gallium nitride (GaN), B–Fe complex (B_Ga–Fe_Ga), charge -1, spin 2, about C1 symmetry, nucleus: Ga with 4 N at 1.91 to 1.97 Å, 3.23 Å from the atom with the most spin, mean of 2 alike by HSE06 → ⁶⁹Ga nuclear quadrupole coupling eQV_zz/h -12.7 MHz, asymmetry parameter η 0.23, Voronoi spin population of the atom 0.006 electrons, net s-electron spin within the atom's projector augmented-wave sphere 0.002 electrons, integrated p spin density inside the atomic PAW sphere 0.003 electrons, Nd↑ − Nd↓ in the atom's PAW sphere 0.002 electrons
monoclinic gallium oxide, Ca–Ti complex (Ca_Ga–Ti_Ga), charge +1, spin 1/2, on the Ga site with 6 O at a mean 2.00 Å and the Ga site with 6 O at a mean 2.00 Å, about C1 symmetry, nucleus: Ga with 6 O at 1.94 to 2.08 Å, 4.39 Å from the atom with the most spin by HSE06 → ⁶⁹Ga nuclear quadrupole coupling eQV_zz/h 12.4 MHz, asymmetry parameter η 0.26, Voronoi spin population of the atom 0.000 electrons, Nd↑ − Nd↓ in the atom's PAW sphere 0.001 electrons